amorphous SiO2 with 4.1 OH per nm², C atom (in a molecule with no bond to the surface; bonded to 2 H, N and C) of intact adsorbed (3-aminopropyl)triethoxysilane, coverage 0.69 per nm² by PBEsol ΔSCF on r²SCAN+rVV10 geometries (remark: its lab check passed, but had no case like this; one small patch, and a learned potential made the glass; the surface is metastable, as it has a lower form) → C 1s BE (vs. E<sub>vac</sub> of the adsorbate-free surface, one-point calibration to experiment) 291.36 eV